crystal  system  method  remark  ΔE_seg (reference: same defect in bulk WSi2, negative = segregation favored) [eV]
diffusion of the pair of substitutional Al and a vacancy on Si sites along the (114)[1-10] symmetric tilt grain boundary in C11b WSi2  -  RPBE  not checked against measurements  -1.81
diffusion of the pair of substitutional Cu and a vacancy on Si sites along the coincidence interface of tetragonal WSi2(110) with Ti-terminated TiN(111)  near-coincidence 4:9 cell, rotated through 0.2°, TiN layer under 1.2% and 0.4% in-plane strain  r2SCAN meta-GGA  this method missed its lab check; an idealized interface  -0.64